Simulation summary

formula  space group  theory  result
Na2AgSb  Cmcm  r²SCAN  formation energy -0.5 eV/atom
RbPt₄Si₄  No. 87  r²SCAN  share of sunlight that a flat surface absorbs 61 %; plasmonic quality −ε1/ε2 at 633 nm 0.00; reflectance at 633 nm 38 %; transmittance of daylight through a film 10 nm thick 35 %; contrast of the reflectance between polarisations at 633 nm 8 points; mean ε2 of the transitions between bands from 800 to 2500 nm 3.5
LiCaBS₃  No. 190  HSE06  theoretical least direct gap 4.23 eV
Rb₂BiF₅  No. 99  r²SCAN  magnetic moment 0.0 μB/atom